crystal	system	theory	remark	initial-state Ga 1s binding-energy shift (relative to its element's mean in the defect-free film) [eV]	initial-state Ga 1s binding-energy shift (relative to the same atom without the defect) [eV]
am-InGaZnO4	Ga atom (bonded to 4 O; 3.89 Å from the defect) at interstitial H (charge -1; as H on metal; nearest metals Zn at 1.7 Å, In at 2.1 Å, Zn at 2.9 Å, Ga at 3.0 Å and In at 3.2 Å)	r2SCAN	not checked against measurements; a learned potential made the glass; usually not the lowest form at this charge; includes a lasting rearrangement of the glass; without the cell's charged background, about 0.2 eV higher per unit of positive charge; with the core hole its sign may differ	-0.48	-0.04
am-Ga2O3	Ga atom (bonded to 5 O; 3.75 Å from the defect) at interstitial H (charge +1; as a hydroxyl; nearest metals Ga at 2.4 Å, Ga at 2.5 Å, Ga at 2.7 Å, Ga at 3.1 Å and Ga at 3.3 Å)	r2SCAN	not checked against measurements; a learned potential made the glass; includes a lasting rearrangement of the glass; without the cell's charged background, about 0.2 eV higher per unit of positive charge; with the core hole its sign may differ	-0.55	-0.08